When Ge-for-Ta substitution in amorphous TaN (averaged over sites) is calculated with r2SCAN meta-GGA (remark: not checked against measurements; a learned potential made the glass; some hops don't start from their lowest state; some hops end in hardly any well; the glass settled further at some sites; some hops differ from the host atom's; sites were chosen for an easy hop of the host's atom), the difference in vacancy-mediated diffusion activation energy from Ta self-diffusion, taken as barrier difference less vacancy binding energy is -1.16 eV. We ran RPBE on r²SCAN geometries on Mo-for-Ta substitution in amorphous TaN (averaged over sites) (remark: not checked against measurements; a learned potential made the glass; other atoms move most in some hops; some hops don't start from their lowest state; the electronic state varies in some hops; some hops differ from the host atom's; sites were chosen for an easy hop of the host's atom) and found that its difference in vacancy-mediated diffusion activation energy from Ta self-diffusion, taken as barrier difference less vacancy binding energy is -0.20 eV.